First-principles data

The reaction Ga-O-H* + SiH(NMe2)3 → Ga-O-SiH(NMe2)2* + HNMe2 (next cycle's ligand exchange; following O-H* + GaMe3 → O-GaMe2* + CH4 and then O-GaMe2* + H2O → O-GaMe(OH)* + CH4 and then O-GaMe(OH)* + H2O → O-Ga(OH)2* + CH4; the grafted Ga is bonded to one O and one OH of the surface) on (101)-oriented alpha-cristobalite SiO$_{2}$ with a silanol number of 4.9 OH/nm2 (all single silanols) (1.63 nm² cell) was studied in HSE06-D3(BJ)//r²SCAN+rVV10 with a ωB97M-V cluster correction (remark: not checked against measurements; the by-product is still bonded; the starting surface has a lower form), where its energy of reaction with all products still adsorbed, relative to the isolated reactants equals -0.95 eV.

the reaction AlH(CH3)2* → AlH(CH3)* + CH3* on Al-terminated Al3Ta(110) precovered with 17.9 Ta per nm² (1.4 nm² cell) was studied in optB88-vdW//rev-vdW-DF2 (remark: this method puts whole depositions too far uphill; it may split as it lands; an adsorbed state may be short-lived), where its reaction energy with each species adsorbed separately equals -0.60 eV.

The reaction SiCl4(g) + H* → SiCl3* + HCl(g) (exchange with a surface group; the two bonds swap partners) at a surface Ge atom on H-covered Ge(001)-2×1 (2.56 nm² cell) was studied in ωB97M-V//r²SCAN+rVV10 (remark: not checked against measurements), where its ΔE$_{rxn}$ from the separated reactants to the separated products equals 0.21 eV.

The reaction Me* + H* → CH4 (ligand's removal by adsorbed hydrogen; following CH4 → Me* + H*) on Co(0001) surface, no adsorbates or surface termination groups (0.84 nm² cell) was studied in rev-vdW-DF2//r²SCAN+rVV10 (remark: not checked against measurements), where its net reaction energy to the desorbed, separated products equals 0.18 eV, its reaction energy ΔE before by-product desorption, products adsorbed equals 0.07 eV and its desorption energy of the volatile product equals 0.11 eV.

CH$_{2}$C(C)CH$_{2}$(ads) → CH$_{2}$C(C)CH(ads) + H(ads) on Al-terminated D023-ZrAl$_{3}$(110) was studied in r²SCAN+rVV10//rev-vdW-DF2 (remark: not checked against measurements), where its reaction energy with each species adsorbed separately equals 0.11 eV.

the reaction CH2OH* → CHOH* + H* on Al-terminated Ni2Al3(10-11) was studied in r²SCAN+rVV10//rev-vdW-DF2 (remark: not checked against measurements), where its reaction energy with each species adsorbed separately equals 0.54 eV.

The ligand transfer F* + TiCl4 → Cl* + TiFCl3, which hands Cl to the added Zn atom (originally bonded to 5 F) on ZnF2(110) with one added ZnF2 unit (1.65 nm² cell) was studied in HSE06-D3(BJ)//r²SCAN+rVV10 (remark: not checked against measurements; the product has a lower form), where its ΔE$_{rxn}$ (separated reactants → separated products) equals -0.40 eV and its energy to desorb the gaseous product equals 0.98 eV.

Within rev-vdW-DF2, the dissociation of SiF$_{2}$N(CH$_{3}$)$_{2}$* into SiFN(CH$_{3}$)$_{2}$* and F* on the Si-terminated HfSi(210) surface (lattice parameters b < c < a) (remark: not checked against measurements) is found to have a reaction energy with each species adsorbed separately of -0.20 eV.